First-principles data

| Crystal | Symmetry | Case | Method | Remark | Result |
|---|---|---|---|---|---|
| Sn2GeSSe5 | P3m1 | - | PET-MAD-S 1.6+D3(BJ) (machine-learned potential) | - | enthalpy of formation -0.3 eV/atom |
| Al2BP3 | P3m1 | at p = 6 GPa | r²SCAN | without LO-TO splitting | highest optical phonon frequency at Γ 739 cm-1 |
| Al2Rh | Pmmm | - | r²SCAN | - | DOS within ~0.2 eV of E_F 0.276 states/eV per atom; direction-averaged Drude plasma frequency 5.027 eV; ρ_0λ averaged over transport directions 13.98 10⁻¹⁶ Ω m² |
| ZrMo2VSi4 | Pmm2 | - | GGA-PBEsol | - | mean atomic volume 15 Å³/atom |
| Sn2Ge3SeTe4 | R3m | - | r2SCAN+rVV10 | - | enthalpy of formation -0.2 eV/atom |
| Mg2Cd3Se2S3 | Cm | - | AM05 | - | m_e* 0.17 mₑ |
| BaSrPd2Ag | C2 | - | HSE06 | - | calculated energy band gap 0.0 eV |
| Zr2Ag3 | P4/nmm | ε_biax = +2% in the (100) plane | PET-MAD-S 1.6 (machine-learned potential) | - | mean atomic volume 19 Å³/atom |
| stannite-type CCdTS | - | - | LDA | without LO-TO splitting | highest optical phonon frequency at Γ 343 cm-1 |
| Cd2SnSe3S | Cm | - | r²SCAN | - | average bond length from Se to its 3 closest atoms 2.621 angstrom; average bond length from S to its 3 closest atoms 2.511 angstrom |
| AlNbO4 (aluminium niobate) | Cmmm | - | HSE06 | - | transverse wave speed c_T in a polycrystalline solid 5.127 km s⁻¹; Debye temperature (elastic) 781.5 K |
| MgLaZnIn2 | I4mm | - | WC | - | mean atomic volume 24 Å³/atom |
| Sr2RuGa | R3m | ε_biax = -0.75% in the (0001) plane | r²SCAN | without LO-TO splitting | highest optical phonon frequency at Γ 256 cm-1 |
| Bi4S3OCl4 | P3m1 | - | DD-RSH-CAM | - | calculated minimum vertical band gap 2.815 eV |
| Ag2CdGeS2Se2 | Fmm2 | - | GGA-PBEsol | - | enthalpy of formation -0.3 eV/atom |
| GaB3Sb2As2 | Cm | +2% uniaxial strain along [010] | r²SCAN | - | maximum first-shell B–neighbour separation r_max 2.381 angstrom; mean transverse normal strain -0.311 % |
| ScRh2Pt | P4/mmm | - | HSE06 | - | Debye temperature (elastic) 408.3 K |
| LiAg3I4 | I-42m | ε_biax = +1% in the (001) plane | r²SCAN | - | lowest optical-branch frequency at the BZ center (negative for an imaginary mode) 25.15 cm-1; ⟨ε_∞⟩ 4.133; zero-frequency electronic refractive index (directional average) 2.033; optical birefringence (extraordinary minus ordinary) -0.016 |
| Mn | R-3m | -2% biaxial strain in the (0001) plane | GGA-PBEsol | without LO-TO splitting | highest optical phonon frequency at Γ 291 cm-1 |
| TeBr3 | Cm | at p = 1 GPa | PET-OMat-S+D3(BJ) (machine-learned potential) | without LO-TO splitting | highest optical phonon frequency at Γ 224 cm-1 |
| Pt6SnPb5 | R32 | ε_biax = -0.75% in the (0001) plane | PET-MAD-S 1.6 (machine-learned potential) | - | mean atomic volume 22 Å³/atom |
| hexagonal Gd2O2S | P-3m1 | - | SevenNet-0 (machine-learned potential) | - | lowest optical-branch frequency at the BZ center (negative for an imaginary mode) 93.19 cm-1 |
| CaY2InS | P4/mmm | - | r²SCAN | - | lowest optical-branch frequency at the BZ center (negative for an imaginary mode) 46.87 cm-1 |
| BaLaPt2Zn2 | P-3m1 | - | HSE06 | without LO-TO splitting | highest optical phonon frequency at Γ 175 cm-1 |